NiAgSn6 [R-3] by r²SCAN => unscreened Drude ħω_p 5.49 eV, minimum unscreened plasma energy over polarizations 5.21 eV, lowest bulk plasmon energy 13.03 eV, −ε′/ε″ (633 nm) 0.98, αs (opaque sample) 21 %, daylight transmittance of a 10 nm film 13 %
SrPd₂SnSb [P4/nmm, tetragonal] by r²SCAN => unscreened Drude ħω_p 5.09 eV, minimum unscreened plasma energy over polarizations 4.63 eV, lowest bulk plasmon energy 12.58 eV, −ε′/ε″ (633 nm) 0.97, αs (opaque sample) 37 %, daylight transmittance of a 10 nm film 52 %
Ti₄N₅ [I4/m, tetragonal] by r²SCAN => unscreened Drude ħω_p 3.58 eV, minimum unscreened plasma energy over polarizations 3.44 eV, lowest bulk plasmon energy 1.21 eV, photon-energy span of the clear window above the plasmon 0.00 eV, αs (opaque sample) 60 %, daylight transmittance of a 10 nm film 36 %
Ca₃Zr₂NbN₆ [C2/m, monoclinic] by r²SCAN => unscreened Drude ħω_p 3.54 eV, minimum unscreened plasma energy over polarizations 3.44 eV, lowest bulk plasmon energy 1.30 eV, photon-energy span of the clear window above the plasmon 0.99 eV, αs (opaque sample) 64 %, daylight transmittance of a 10 nm film 76 %
VGeAs [P4/nmm, tetragonal] by r²SCAN => unscreened Drude ħω_p 1.86 eV, minimum unscreened plasma energy over polarizations 1.80 eV, lowest bulk plasmon energy 20.10 eV, αs (opaque sample) 49 %, daylight transmittance of a 10 nm film 16 %, spectral width of the indefinite-permittivity range 0.00 eV
FePd [Pmma, orthorhombic] by r²SCAN => unscreened Drude ħω_p 6.48 eV, minimum unscreened plasma energy over polarizations 6.23 eV, −ε′/ε″ (633 nm) 0.20, αs (opaque sample) 36 %, daylight transmittance of a 10 nm film 21 %, spectral width of the indefinite-permittivity range 0.00 eV
Nb₃PN [Cmcm, orthorhombic] by r²SCAN => unscreened Drude ħω_p 3.97 eV, minimum unscreened plasma energy over polarizations 2.59 eV, lowest bulk plasmon energy 21.31 eV, −ε′/ε″ (633 nm) 0.19, αs (opaque sample) 36 %, daylight transmittance of a 10 nm film 22 %
HfCu₄ZnAl₂ [R-3m, rhombohedral] by r²SCAN => unscreened Drude ħω_p 5.42 eV, minimum unscreened plasma energy over polarizations 5.10 eV, lowest bulk plasmon energy 14.90 eV, −ε′/ε″ (633 nm) 0.22, αs (opaque sample) 39 %, daylight transmittance of a 10 nm film 26 %
TiAl3-type TaGa₃ by r²SCAN => unscreened Drude ħω_p 2.49 eV, lowest bulk plasmon energy 16.03 eV, αs (opaque sample) 48 %, daylight transmittance of a 10 nm film 16 %, spectral width of the indefinite-permittivity range 0.00 eV, ⟨ε2^inter⟩ (800–2500 nm) 11
La8IrAg2 [C2/m] by r²SCAN => unscreened Drude ħω_p 2.22 eV, minimum unscreened plasma energy over polarizations 2.05 eV, lowest bulk plasmon energy 11.13 eV, −ε′/ε″ (633 nm) 0.52, αs (opaque sample) 35 %, daylight transmittance of a 10 nm film 24 %
RuPd₇ [Fm-3m, cubic] by r²SCAN => unscreened Drude ħω_p 3.60 eV, lowest bulk plasmon energy 7.97 eV, −ε′/ε″ (633 nm) 0.91, αs (opaque sample) 24 %, daylight transmittance of a 10 nm film 19 %, ⟨ε2^inter⟩ (800–2500 nm) 86
CaAg10Ga2 [Fmmm] by r²SCAN => unscreened Drude ħω_p 5.66 eV, minimum unscreened plasma energy over polarizations 5.20 eV, lowest bulk plasmon energy 7.19 eV, −ε′/ε″ (633 nm) 1.8, αs (opaque sample) 20 %, daylight transmittance of a 10 nm film 35 %